Simulation summary

compound  symmetry  system  functional  work function [eV]
Ti3Co2Ga3  P-62m  (10-10) surface, 5.7 Å film  r2SCAN+rVV10  4.33